First-principles data

transition-state theory on optB88-vdW//r2SCAN+rVV10 predicts that (cyclopentadienyl)tris(dimethylamido)hafnium adsorbed on a full inhibitor layer of butyltrihydroxysilane (bound by Si(nBu)(OH)3 + H* → SiC4H11O2* + H2O; 2.8 per nm²) on OH-terminated amorphous SiO2 (4.1 OH nm⁻²) (1.45 nm² surface unit cell, gas-phase pressure of 10 Pa) (remark: not checked against measurements; one patch of a glass that a learned potential made; the slab has a lower form; with estimated vibrations) has a log10 of the equilibrium fractional coverage by the intact molecule, ignoring reactions (250 °C) of -3.3.